Calculated properties

| crystal | space group | theory | average volume per atom [Å^3/atom] |
|---|---|---|---|
| Y3Ru2In | P4/mmm | DFT (r2SCAN) | 21.9 |